Simulation summary

Task: estimate the WC result for the point defect In_Cd (site 5 of 6) in Cd6MgSe3Te4 [R3m, rhombohedral] (1 in every 18 substituted) (remark: doubtful: it includes the strain energy of another functional's geometry).
Answer: substitution energy 0.52 eV

Q: What does PET-OMat-S (machine-learned potential) give for the point defect Pb_Au in purple gold (Al2Au) (1 in every 16 substituted)?
A: The substitution energy is 2.44 eV.

Q: What does r2SCAN give for the point defect Pd_Al in AlTi3 [P63/mmc, hexagonal] (1 in every 6 substituted)?
A: The substitution energy is 0.68 eV.

Q: What does r²SCAN+SOC give for the point defect Cl_S in Zr2S [P-3m1, trigonal] (1 in every 9 substituted) (remark: doubtful: it includes the strain energy of another functional's geometry)?
A: The substitution energy is 1.88 eV.